Crystal & Space group & System & Method & Theoretical band gap [eV] \\
\hline
cubic CsPbF3 & Pm-3m & -1% biaxial strain in the (001) plane & WC & 2.6 \\